## first transition state in the aqueous cleavage of the Ga-O bond of Ga(OH)2(H2O)-OZn(OH)(H2O)2 (a cluster model of an oxide of In, Ga, Zn or Sn, such as IGZO or ITO) by HF2⁻, 3 further explicit waters, etchant at 1 mol/L, a path on which the metal first binds the new group; at this point: Ga-F forms
ωB97M-V/SMD//B3LYP-D4 results
bond order (Wiberg) of the Ga–O linkage to the departing fragment: 0.54
IAO partial charge of the central Ga: 1.31 e
net atomic charge of the leaving O from IAO population analysis: -0.96 e
WBI of the forming Ga–F bond: 0.14

## gas-phase reaction SiH3(OSiH3) → SiH3 + OSiH3
ωB97M(2)//PBE0-D3(BJ) results
remark: not checked against measurements
ΔH_diss(298 K) of the bond: 536.4 kJ mol⁻¹

## amorphous Si3N4 with 4.3 NH2 and 4.3 NH per nm², reaction RuO4 → RuO4* (in which the surface's Si-N bond parts) at a full inhibitor layer of butylamine (bound by BuNH2 → C4H11N*; 1.7 per nm²), less one molecule per cell,, 1.16 nm² cell
r²SCAN+rVV10 results
remark: not checked against measurements; a lower path may exist; from a constrained structure, not a true saddle; its edge-sharing tetrahedra may be unusually reactive; one patch of a glass that a learned potential made; the slab has a lower form
ΔETS (vs. separated reactants): 1.53 eV
ΔETS, inhibited minus uninhibited surface, each at its best site: 1.13 eV

## gas-phase dissociative electron attachment e⁻ + TiCl2(NMe2)2 → TiCl2(NMe2)⁻ + NMe2
ωB97M-V//ωB97X-D3(BJ) results
remark: not checked against measurements
thermochemical threshold Eth(0 K): 1.72 eV

## step Ru(CH2CHCH2)* + O* ⟶ CH2CHCH2O* + Ru* on the Ru(0001) slab
rev-vdW-DF2 results
remark: this method puts whole depositions too far uphill
reaction energy at infinite separation of the adsorbed species: 0.89 eV

## bare, unpassivated (100) MgO, Si atom (bonded to N and 3 C) of intact adsorbed SiMe3(NMe2), coverage 0.71 per nm²
PBEsol ΔSCF on r²SCAN+rVV10 geometries results
remark: its lab check passed, but had no case like this
Si 2p3/2 core-level binding energy (CLBE, from the surface's pre-adsorption vacuum level, aligned to one measured peak): 105.69 eV

## the gas-phase ligand exchange IrCp(CO)2 + AlH3 → IrH(CO)2 + AlH2Cp
ωB97M-V//ωB97X-D3(BJ) results
Eckart tunnelling correction κ for the highest-energy TS at 100 °C: 1
Eckart tunnelling correction κ for the highest-energy TS at 200 °C: 1
Eckart tunnelling correction κ for the highest-energy TS at 300 °C: 1
Eckart tunnelling correction κ for the highest-energy TS at 400 °C: 1

## amorphous Si2N2O with 1.7 NH2, 3.4 OH and 3.4 NH per nm², reaction O-H* + HfCl4 → O-HfCl3* + HCl at a full inhibitor layer of (dimethylamino)trimethylsilane (bound by SiMe3(NMe2) + H* → SiC3H9* + C2H7N; 2.5 per nm²), 1.18 nm² cell, gas at 10 Pa
transition-state theory on HSE06-D3(BJ)//r²SCAN+rVV10 results
remark: not checked against measurements; from a constrained structure, not a true saddle; its edge-sharing tetrahedra may be unusually reactive; one patch of a glass that a learned potential made; the slab has a lower form; with estimated vibrations
lg(k/s⁻¹) for the reaction starting from the adsorbed state, 250 °C: -8.1

## rearranged form of α-cristobalite SiO2(101) with NH2, recoil ejection of NH2 from the surface, kick along the outward normal to the group NH2 as a whole, which has 1 N-Si bond to the surface and whose N lies 0.89 Å below the highest atom, 1.63 nm² cell at 0 K
r²SCAN molecular dynamics results
remark: not checked against measurements; the threshold for a recoil of one of its atoms alone could be quite different
threshold recoil energy: 6.25 eV
threshold recoil energy normalized to the frozen-atom removal energy: 1.20

## Y-doped polar orthorhombic (Pca2_1) ZrO2 with Y on 6.25% of cation sites, compensating vacancies on 1.56% and uncompensated vacancies on 1.56% of the O sites, stress-free, one quasi-random Zr30Y2O62 cell, uniform polarization reversal through the tetragonal structure
r²SCAN results
remark: the same calculation in r2SCAN+rVV10 missed its lab check; real films switch at far lower fields
intrinsic coercive field for forward switching, from the steepest slope of the energy path: 7.3 MV/cm
homogeneous-switching coercive field from the path's steepest slope, backward: 5.4 MV/cm

## zinc-blende SiGe (F-43m), interstitial H, an ordered alloy, charge 0, spin 1/2, about C3v symmetry, nucleus: Ge with 4 Si at 2.38 to 2.41 Å and 1 H at 2.69 Å, 3.86 Å from the atom with the most spin, mean of 3 alike
DD-PBE0 on HSE06 geometries results
remark: this charge is never the stable one; probably depends on the cell's size; sensitive to the k-mesh
Voronoi spin population of the atom: 0.017 electrons

## electron-induced dipolar dissociation (DD) of an isolated AlH molecule into Al⁺ and H⁻
PBE0-D3(BJ)//ωB97X-D3(BJ) results
remark: not checked against measurements
thermochemical threshold Eth(0 K): 8.38 eV

## reaction GaH2(OH)⁺(g) → GaH2⁺(g) + OH(g)
ωB97M-V//ωB97X-D3(BJ) results
remark: not checked against measurements
dissociation energy D_0: 1.09 eV

## reaction MoCp(CO)2(NO)* → Mo(cyclo[CCHCHCHCH])(CO)2(NO)* + H* on Mo(321)
r²SCAN+rVV10//rev-vdW-DF2 results
remark: this method puts whole depositions too far uphill
reaction energy at infinite separation of the adsorbed species: -0.69 eV

## wurtzite-type AlN with scandium substituted on 50% of the cation sites, (0001) film at -1% biaxial strain, one quasi-random Al24Sc24N48 cell, single domain
r²SCAN results
remark: not checked against measurements
piezoelectric modulus d33,f of a laterally clamped film along the surface normal: 20.35 pm/V

## amorphous As2Se3, reaction As-As + H2O → As-OH + H-As of one molecule with one As-As bond, at one 2.55 Å bond picked as typical, with the attacked As bonded to 2 Se and 1 As, and the leaving As to 2 Se and 1 As at angles of 101° and 103° to the bond, with the molecule beside it, before it reacts
r²SCAN+rVV10 results
remark: a learned potential made the glass
distance between the attacked and leaving As atoms: 2.54 Å
As(attacked)–O(molecule) distance: 3.98 Å
distance between the O of the molecule and the transferred H: 0.97 Å
As···H distance (leaving atom to transferred atom): 4.97 Å